{"formula": "VMoSi3C5", "sg": "P3m1", "xc": "WC", "mean density of states in a window of roughly ±0.2 eV centred on EF [states/eV per atom]": 0.285}
{"formula": "Ta3B4", "sg": "Immm", "case": "+2.4% biaxial strain in (001), no Poisson relaxation", "xc": "DFT-PBEsol", "mean density of states in a window of roughly ±0.2 eV centred on EF [states/eV per atom]": 0.284, "elastic strain energy [meV/atom]": 24.80, "mean biaxial stress (tension positive) [GPa]": 16.09}
{"formula": "MoPd8", "sg": "I4/mmm", "case": "ε_biax = +1.5% in the (001) plane", "xc": "DFT-PBEsol", "remark": "doubtful: the average over energy may be far from the value at the Fermi level itself, and can even change the other way", "mean density of states in a window of roughly ±0.2 eV centred on EF [states/eV per atom]": 0.873}
{"formula": "IrGe", "sg": "Pnma", "xc": "DFT-PBEsol", "mean density of states in a window of roughly ±0.2 eV centred on EF [states/eV per atom]": 0.579, "Hill-averaged shear modulus GH [GPa]": 63.37, "Hill-averaged Young's modulus [GPa]": 171.2, "Poisson's ratio νH in the Hill approximation": 0.351, "polycrystalline longitudinal sound velocity [km/s]": 4.402, "aggregate shear-wave velocity VS [km/s]": 2.108}
{"formula": "rutile VO2", "sg": "P4_2/mnm", "case": "[001]–[100] shear strain: +4.5%", "xc": "DFT (LDA)", "mean density of states in a window of roughly ±0.2 eV centred on EF [states/eV per atom]": 0.539, "electron spin polarization in an energy window around EF [%]": 83.74, "maximum spin magnetic moment on a single atom [μ_B]": 1.117}
{"formula": "Ti3HfCN3", "sg": "P4/mmm", "case": "uniaxially strained by +4.5% along [110]", "xc": "DFT-PBEsol", "mean density of states in a window of roughly ±0.2 eV centred on EF [states/eV per atom]": 0.386, "elastic strain energy [meV/atom]": 27.41, "uniaxial stress (+ tensile, − compressive) [GPa]": 18.53}
{"formula": "Co2NiPd", "sg": "P2_1/m", "xc": "hybrid DFT (HSE06)", "mean density of states in a window of roughly ±0.2 eV centred on EF [states/eV per atom]": 0.293, "electron spin polarization in an energy window around EF [%]": -34.67, "maximum spin magnetic moment on a single atom [μ_B]": 2.212}
{"formula": "NbZrW2C4", "sg": "P2/m", "case": "at the lattice parameters of HfZrW2C4", "xc": "DFT (r2SCAN)", "mean density of states in a window of roughly ±0.2 eV centred on EF [states/eV per atom]": 0.349, "Hill-averaged shear modulus GH [GPa]": 200.3, "Hill-averaged Young's modulus [GPa]": 490.2, "Poisson's ratio νH in the Hill approximation": 0.224, "polycrystalline longitudinal sound velocity [km/s]": 7.169, "aggregate shear-wave velocity VS [km/s]": 4.277}
{"formula": "Co3Cu2Pd2Ni", "sg": "P-4m2", "xc": "DFT-PBEsol", "mean density of states in a window of roughly ±0.2 eV centred on EF [states/eV per atom]": 1.171, "electron spin polarization in an energy window around EF [%]": -74.18, "maximum spin magnetic moment on a single atom [μ_B]": 1.772}
{"formula": "Y2ZrIr3", "sg": "P4/mmm", "xc": "DFT (r2SCAN)", "mean density of states in a window of roughly ±0.2 eV centred on EF [states/eV per atom]": 0.440}
{"formula": "CoCuAuNi2", "sg": "P4mm", "case": "+1.6% biaxial strain in the (001) plane", "xc": "hybrid DFT (HSE06)", "mean density of states in a window of roughly ±0.2 eV centred on EF [states/eV per atom]": 0.269, "electron spin polarization in an energy window around EF [%]": -11.14, "maximum spin magnetic moment on a single atom [μ_B]": 1.966}
{"formula": "MgInN", "sg": "P4/nmm", "xc": "revTPSS", "mean density of states in a window of roughly ±0.2 eV centred on EF [states/eV per atom]": 0.551}
{"formula": "ZrNb3FeN5", "sg": "Imm2", "xc": "PBEsol+SOC", "mean density of states in a window of roughly ±0.2 eV centred on EF [states/eV per atom]": 0.381, "maximum spin magnetic moment on a single atom [μ_B]": 2.539, "maximum on-site orbital magnetic moment (absolute value) [μ_B]": 0.045}
{"formula": "La3RhSe2", "sg": "I4/mmm", "xc": "r2SCAN+SOC", "mean density of states in a window of roughly ±0.2 eV centred on EF [states/eV per atom]": 0.720}
{"formula": "TiCo4Pt", "sg": "F-43m", "case": "ε_biax = -0.5% in the (111) plane", "xc": "r2SCAN+rVV10", "remark": "doubtful", "mean density of states in a window of roughly ±0.2 eV centred on EF [states/eV per atom]": 1.099, "electron spin polarization in an energy window around EF [%]": -57.16, "maximum spin magnetic moment on a single atom [μ_B]": 1.872, "mL (most magnetic element) [μ_B]": 0.044, "elastic strain energy [meV/atom]": 0.650, "mean biaxial stress (tension positive) [GPa]": -1.761}
{"formula": "NbSn2S2Se4", "sg": "P3m1", "case": "ε_biax = -1.2% in the (0001) plane", "xc": "r2SCAN+D3(BJ)", "mean density of states in a window of roughly ±0.2 eV centred on EF [states/eV per atom]": 0.511, "elastic strain energy [meV/atom]": 3.738, "mean biaxial stress (tension positive) [GPa]": -2.129}
{"formula": "L12 TiAl3", "case": "uniaxially strained by -3% along [110]", "xc": "DFT-PBEsol", "mean density of states in a window of roughly ±0.2 eV centred on EF [states/eV per atom]": 0.585, "mean carrier speed at the Fermi energy [10⁵ m/s]": 5.119, "elastic strain energy [meV/atom]": 9.515, "uniaxial stress (+ tensile, − compressive) [GPa]": -6.792}
{"formula": "IrCoZn6", "sg": "Pmm2", "xc": "hybrid DFT (HSE06)", "mean density of states in a window of roughly ±0.2 eV centred on EF [states/eV per atom]": 0.351}
{"formula": "Sc2FeCo3", "sg": "R-3m", "xc": "DFT (r2SCAN)", "mean density of states in a window of roughly ±0.2 eV centred on EF [states/eV per atom]": 0.676, "electron spin polarization in an energy window around EF [%]": -50.39, "Hill-averaged shear modulus GH [GPa]": 42.14, "Hill-averaged Young's modulus [GPa]": 114.8, "elastic tensor component C11 [GPa]": 213.2, "elastic tensor component C12 [GPa]": 109.2}
{"formula": "LuLiSn2", "sg": "P4/nmm", "xc": "r2SCAN+D3(BJ)", "mean density of states in a window of roughly ±0.2 eV centred on EF [states/eV per atom]": 0.488}
{"formula": "TaMn4PtC2", "sg": "Immm", "xc": "mBEEF", "mean density of states in a window of roughly ±0.2 eV centred on EF [states/eV per atom]": 0.504, "electron spin polarization in an energy window around EF [%]": -26.55, "maximum spin magnetic moment on a single atom [μ_B]": 1.504}
{"formula": "IrRhGe4", "sg": "P4/mmm", "xc": "SCAN", "mean density of states in a window of roughly ±0.2 eV centred on EF [states/eV per atom]": 0.373}
{"formula": "Ce2IrGe", "sg": "P2_1/m", "xc": "DFT (r2SCAN)", "mean density of states in a window of roughly ±0.2 eV centred on EF [states/eV per atom]": 1.865, "electron spin polarization in an energy window around EF [%]": 54.60, "maximum spin magnetic moment on a single atom [μ_B]": 0.341}
{"formula": "HfPdFeGa", "sg": "F-43m", "xc": "DFT-PBEsol", "remark": "not the ground state", "mean density of states in a window of roughly ±0.2 eV centred on EF [states/eV per atom]": 0.471, "mean carrier speed at the Fermi energy [10⁵ m/s]": 3.500, "electron spin polarization in an energy window around EF [%]": 48.07, "Hill-averaged shear modulus GH [GPa]": 47.44, "Hill-averaged Young's modulus [GPa]": 130.6, "elastic tensor component C11 [GPa]": 209.6}
{"formula": "TiNi5As", "sg": "P4/mmm", "xc": "hybrid DFT (HSE06)", "mean density of states in a window of roughly ±0.2 eV centred on EF [states/eV per atom]": 0.258}
{"formula": "1T-TiS2", "xc": "DFT (LDA)", "mean density of states in a window of roughly ±0.2 eV centred on EF [states/eV per atom]": 0.183, "mean carrier speed at the Fermi energy [10⁵ m/s]": 2.838}
{"formula": "BaMn2PSb", "sg": "I4mm", "xc": "DFT-PBEsol", "mean density of states in a window of roughly ±0.2 eV centred on EF [states/eV per atom]": 0.726, "electron spin polarization in an energy window around EF [%]": -21.94, "maximum spin magnetic moment on a single atom [μ_B]": 1.805, "MAE per atom (> 0 for easy axis) [meV/atom]": 0.179, "MCA energy density (+ easy axis, − easy plane) [MJ/m³]": 1.404, "mL (most magnetic element) [μ_B]": 0.036}
{"formula": "Ti2Fe2RhPdAl2", "sg": "P-4m2", "xc": "rVV10", "mean density of states in a window of roughly ±0.2 eV centred on EF [states/eV per atom]": 0.462, "electron spin polarization in an energy window around EF [%]": -1.03, "maximum spin magnetic moment on a single atom [μ_B]": 0.747}
{"formula": "HfCuSiP", "sg": "P4/nmm", "xc": "DFT-PBEsol", "mean density of states in a window of roughly ±0.2 eV centred on EF [states/eV per atom]": 0.163}
{"formula": "HfMn2As2", "sg": "I4/mmm", "case": "ε_biax = +1% in the (110) plane", "xc": "DFT (LDA)", "mean density of states in a window of roughly ±0.2 eV centred on EF [states/eV per atom]": 0.842, "elastic strain energy [meV/atom]": 2.228, "mean biaxial stress (tension positive) [GPa]": 2.480}
{"formula": "TaRhNi4", "sg": "F-43m", "case": "+1% biaxial strain in the (111) plane", "xc": "DFT-PBEsol", "mean density of states in a window of roughly ±0.2 eV centred on EF [states/eV per atom]": 1.135, "elastic strain energy [meV/atom]": 3.364, "mean biaxial stress (tension positive) [GPa]": 4.406}
{"formula": "WNb2Pt", "sg": "Amm2", "xc": "hybrid DFT (HSE06)", "mean density of states in a window of roughly ±0.2 eV centred on EF [states/eV per atom]": 0.694}